DFT results

HSE06 on r²SCAN geometries gives Fe_In substitutional defect at a 30° Shockley partial with In core in indium phosphide InP (space group F$\bar{4}$3m, cubic) (Burgers vector 1/6⟨112⟩, line along ⟨110⟩, glide plane (111), core structure: glide set, with its core atoms paired along the line, one defect per 16.7 Å of line) (remark: not checked against measurements; includes the potential of a charged line, which depends on the cell) a transition level above the bulk valence band (+1/-1, at the core) of 1.27 eV.
r2SCAN predicts that an H atom (of a hydroxyl; nearest O at 0.985 and 1.81 Å; its O has In at 2.14 Å (which has 6 O), In at 2.21 Å (5 O)) at interstitial H (charge -1; as a hydroxyl; nearest metals In at 2.6 Å, In at 2.7 Å, In at 2.7 Å, In at 3.0 Å and In at 3.1 Å) in amorphous In-Ga-Zn oxide (In:Ga:Zn = 4:1:1) (remark: such values missed their lab check, which had only other elements; a learned potential made the glass; it may ionize in a larger cell; metals trap two of the electrons, and in HSE06 such forms are almost never as stable as charge +1) has a quadrupole coupling C_Q of ²H of 0.236 MHz and a field-gradient asymmetry η of 0.03.
r2SCAN predicts that substitutional Ti on Ni sites at the NiAl(110)/3C-SiC(111) interface (Si-terminated SiC) (solute coverage 1 atom per 1.16 nm², 10:14 coincidence cell, 10.9° rotation, SiC strained 1.4% and -0.6%) (remark: this method missed its lab check; an idealized interface, with no sites tried inside the SiC) has a Rice-Wang change in the work of separation per solute atom (negative if embrittling) (solute on the NiAl fracture surface) of 1.40 eV and a change in the work of separation per area (solute on the NiAl fracture surface) of 0.19 J/m².
PBEsol ΔSCF on r²SCAN+rVV10 geometries predicts that an O atom (in OH; bonded to H, and to Ge of the surface) of reacted atomic O (turned into OH (with H from the slab, on Ge)) on Ge(100)-(2×1), with one H on each dimer atom (coverage 0.78 per nm²) (remark: other products may be lower) has a core-level O 1s binding energy (from the vacuum level of the adsorbate-free surface, calibrated to one measured line) of 535.96 eV.
r²SCAN+rVV10 gives the reaction Al-O + H2 → Al-H + H-O of one molecule with one Al-O bond in amorphous HfAl2O5 (at one 1.8 Å bond picked for a low transition state, with the attacked Al bonded to 4 O, and the leaving O to 3 Al at angles of 120° and 131° to the bond) (remark: barely checked against measurements; a learned potential made the glass; other bonds change too; probably about 0.2 eV too low, to judge by coupled cluster on molecules; the search is unsure in glasses with a metal; includes a lasting rearrangement of the glass) a transition-state energy (relative to the free gas and the empty glass) of 0.72 eV.
PBEsol on r²SCAN geometries gives the recoil ejection of SiH2 from the surface of Si(110)–H (one H per top Si atom) modified by 1.6 nm⁻² of added H (1.25 nm² cell, 0 K, initial velocity along the outward normal given to the whole SiH$_{2}$ unit, which is anchored by 2 Si-Si bonds and whose Si sits 1.30 Å below the top atom) (remark: the same calculation in r2SCAN missed its lab check on differences between elements' cohesive energies) a frozen-atom removal energy (to take neutral SiH2 far away with every atom frozen) of 5.28 eV.
harmonic transition-state theory on optB88-vdW//rev-vdW-DF2 gives the reaction Hf(NH2)(Cp)* + H* → Hf(NH2)* + CpH* on Hf/N-terminated HfN(100) (remark: the same calculation in rev-vdW-DF2 missed its lab check on barriers; close to its periodic image, so may depend on the cell's size; only an estimate, as no saddle converged) a log10 of the backward rate constant in s⁻¹ (300 °C, per site at unit coverages) of 11.4.
r2SCAN predicts that an O atom (neighbours Zn at 1.97 Å (which has 4 O), In at 2.14 Å (3 O), In at 2.19 Å (6 O), In at 2.25 Å (5 O); 2.92 Å from the defect) at an O vacancy holding one H (charge 0; as H on metal; the missing O was bonded to 2 In and 2 Zn; nearest metals Zn at 1.8 Å, Zn at 2.0 Å, Ga at 3.3 Å, In at 3.3 Å and In at 3.4 Å) in amorphous InGaZnO4 of low density (5.24 g/cm³) (remark: a learned potential made the glass; it may ionize in a larger cell; this form is never the stable one in HSE06) has a net s spin on the atom (in its PAW sphere) of 0.012 electrons and a net p spin on the atom (in its PAW sphere) of 0.086 electrons.
rev-vdW-DF2 predicts that Re_1 on clean RuAl(110) has a distance to the nearest Ru atom (at its lowest site) of 2.28 Å, a height above the clean surface's outermost atom (at its lowest site) of 1.60 Å, a Bader charge (at its lowest site) of -0.57 e and a magnitude of its Hirshfeld spin moment (at its lowest site) of 0.00 μB.
r2SCAN predicts that an Ti atom inserted into amorphous HfO$_{2}$ (defect charge +4, ensemble average over cells) (remark: a learned potential made the glass; a saddle is unconfirmed) has a Bader charge of Ti (at the transition state of migration) of 2.25 e, a net spin moment (at the transition state of migration) of 0.0 μB, a distance from Ti to its nearest atom (at the transition state of migration) of 1.79 Å and a strain energy of the glass (at the transition state of migration) of 9.77 eV.
r²SCAN+rVV10 gives the band of the Pt-C stretch of CH bonded to two C and Pt (mixed with the skeletal bend at CH bonded to two C and Pt; one mode per cell) at the reacting site after the step Pt(MeCp)Me3 → C9H15Pt* + H* (Pt(MeCp)Me3 dissociates at a C-H bond of the ring's methyl) on Ru(0001) covered by a quarter monolayer of hcp-hollow O in a (2×2) structure (cell covering 1.0 square nanometres) (remark: the product may have lower forms) a mean length of the stretching bonds of 2.335 Å, a Cartesian force constant between the bond's two atoms (along the bond) of 3.4 eV/Å² and a share of the named motion in the band of 29 %.
HSE06-D3(BJ)//r²SCAN+rVV10 predicts that the reaction Zn-O-H* + SiH3(NiPr2) → Zn-O-SiH3* + HNiPr2 (next cycle's ligand exchange; following O-H* + ZnMe2 → O-ZnMe* + CH4 and then O-ZnMe* + H2O → O-Zn(OH)* + CH4; the grafted Zn is bonded to one O and one OH of the surface) on low-cristobalite SiO$_{2}$(101) carrying 4.9 single (Q³) SiOH groups per 100 Å² (calculated in a cell of 1.63 square nanometers) (remark: the reference surface relaxed to a lower form) has a theoretical gap of the thin slab with its surface states (before the step) of 6.74 eV, a highest occupied level of the slab (before the step, relative to vacuum) of -8.24 eV, a lowest unoccupied level of the slab (before the step, relative to vacuum) of -1.49 eV, a theoretical gap of the thin slab with its surface states (after the step, with any gaseous product gone) of 6.82 eV, a highest occupied level of the slab (after the step, with any gaseous product gone, relative to vacuum) of -8.26 eV and a lowest unoccupied level of the slab (after the step, with any gaseous product gone, relative to vacuum) of -1.44 eV.